Compound  Symmetry  Method  Remark  Density of states within about 0.2 eV of the Fermi energy [states/eV per atom]
Au<sub>2</sub>ClBr  P4/mmm, #123  WC  doubtful  0.243